We ran transition-state theory on rev-vdW-DF2//r²SCAN+rVV10 (no better than guessing on published processes) on the initial uptake of RuO4 after the inhibitor butylamine (100 Pa; a layer with a one-molecule gap in each cell wherever it stays) on TiN(100) (bare) vs. a-Si<sub>3</sub>N<sub>4</sub> (NH<sub>2</sub>: 4.3 nm⁻², NH: 4.3 nm⁻²) (partial pressure of the precursor: 10 Pa) (remark: this method missed its lab check on sticking probabilities; first steps on ideal surfaces, not a film's selectivity; one patch of a glass that a learned potential made; the slab has a lower form; this approach missed its lab check on selectivity; uptake on Si3N4 is rough; uptake on TiN(100) is rough) and found that its log10 of the uptake rate on TiN(100) over that on Si<sub>3</sub>N<sub>4</sub> at 150 °C is 9.5 and its log10 of the uptake rate on TiN(100) over that on Si<sub>3</sub>N<sub>4</sub> at 250 °C is 9.0.